Calculations on Ag6GaAlF12 (R-3m) with DFT-PBEsol yield an E_form of -1.69 eV/atom.
Calculations on a sheet of PtS₂ with DFT-HSE06 yield a calculated minimum direct energy gap of 2.859 eV.
Calculations on ordered Ta₀.₂₅Nb₀.₇₅ (Fm-3m) ((001) plane strained biaxially by +2%, remaining dimensions unchanged) with PW91 yield a N(E) within ~0.2 eV of E_F of 1.524 states/eV per atom and a Fermi-surface average of v_F of 5.120 10⁵ m/s.
With DFT-PBEsol, we obtain for Pb₂SnTiO₆ (Pmm2) a volume per atom of 13.2 Å³ per atom.
Calculations on SiO₂ (P1) (biaxially strained by +1% in the (001) plane) with DFT-PBEsol (remark: doubtful) yield an orientationally averaged effective hole mass (harmonic average) of 4.667 mₑ.
With SevenNet-0 (machine-learned potential), we obtain for Zr₃AlN (Cmcm) (biaxially strained by -0.5% in the (001) plane) a volume per atom of 17.6 Å³ per atom.
Calculations on ordered W₀.₅Mo₀.₅S₀.₅Se₁.₅ (P3m1) (biaxially strained by -3% in the (0001) plane) with GFN1-xTB (tight binding) yield an E_strained − E_unstrained of 20.59 meV/atom and a mean in-plane stress (negative in compression) of -6.166 GPa.
Calculations on Nb₂SC (Imm2) with DFT-PBEsol yield a volume per atom of 13.2 Å³ per atom.